DFT results

Pd5NiSi3 (#38); DFT (PBEsol); E_form -0.69 eV/atom
Pd3Al (I4/mcm); r2SCAN+SOC (remark: doubtful: it includes the strain energy of another functional's geometry); E_form -0.64 eV/atom
ordered Hf0.25Ti0.75Au (#42); DFT (r2SCAN); E_form -0.49 eV/atom
CuPt2Co2 (#44); SOGGA (remark: doubtful: it includes the strain energy of another functional's geometry); E_form 0.02 eV/atom